{"formula": "monoclinic HfO2", "sg": "P21/c", "case": "B on Hf's site, net spin 1 μB at charge 0 and 0 μB at charge -1", "xc": "r²SCAN", "remark": "it has rearranged away from the named sites; such energies were too low in their lab check", "vertical emission energy if radiative (electron capture at charge 0) [eV]": 3.14}